{"compound": "amorphous SiO2 with 4.1 OH/nm²", "system": "reaction O-H* + Ru(acac)2(CO)2 → O-Ru(acac)(CO)2* + Hacac (Ru(acac)2(CO)2 = bis(acetylacetonato)dicarbonylruthenium), in-plane cell area 1.45 nm², pressure of the gas 10 Pa", "method": "transition-state theory on ωB97M-V//r2SCAN+rVV10", "remark": "not checked against measurements; one patch of a glass that a learned potential made; the slab has a lower form", "Arrhenius activation energy of desorption of the gaseous product (250 °C) [eV]": 1.93, "log10 of the rate constant of desorption of the gaseous product in s⁻¹ (250 °C)": 0.3}
{"compound": "amorphous Al2O3 with 7.2 OH/nm²", "system": "reaction C6H5S* + H* → PhSH at a full inhibitor layer of benzenethiol (bound by PhSH + OH* → C6H5S* + H2O; 2.7 per nm²), 1.11 nm² surface unit cell", "method": "transition-state theory on r2SCAN+rVV10", "remark": "this method missed its lab check on layers' densities and losses; one patch of a glass that a learned potential made; other bonds change too; the reference surface relaxed to a lower form; the slab has a lower form", "Arrhenius activation energy of desorption of the gaseous product (250 °C) [eV]": 0.71, "log10 of the prefactor of desorption of the gaseous product in s⁻¹ (250 °C)": 17.4, "log10 of the rate constant of desorption of the gaseous product in s⁻¹ (250 °C)": 10.7}
{"compound": "amorphous Si3N4 with 4.3 NH2 and 4.3 NH per nm²", "system": "reaction N-H* + HfCpCl3 → N-Hf(C5H5)Cl2* + HCl (HfCpCl3 = trichloro(cyclopentadienyl)hafnium), 1.16 nm² cell, gas at 10 Pa", "method": "transition-state theory on rev-vdW-DF2//r2SCAN+rVV10", "remark": "not checked against measurements; its edge-sharing tetrahedra may be unusually reactive; one patch of a glass that a learned potential made; the adsorbed by-product has given its proton to another atom; the slab has a lower form", "Arrhenius activation energy of desorption of the gaseous product (250 °C) [eV]": 0.44, "log10 of the rate constant of desorption of the gaseous product in s⁻¹ (250 °C)": 12.3}
{"compound": "amorphous HfO2 with 6.7 OH/nm²", "system": "reaction OH* + HexSH → C6H13S* + H2O (HexSH = hexanethiol), in-plane cell area 1.19 nm², pressure of the gas 10 Pa", "method": "transition-state theory on HSE06-D3(BJ)//r2SCAN+rVV10", "remark": "not checked against measurements; one patch of a glass that a learned potential made", "Arrhenius activation energy of desorption of the gaseous product (250 °C) [eV]": 0.65, "log10 of the rate constant of desorption of the gaseous product in s⁻¹ (250 °C)": 10.2}